First-principles data

- LiIO3 (Pmn21): GW (G0W0@r²SCAN) calculated energy band gap 4.64 eV; vs experiment: LiIO3 (P63): band gap 4.37 eV (298 K)
- Mg₃Sc₃Rh₂ (#189): HSE06 calculated energy band gap 0.00 eV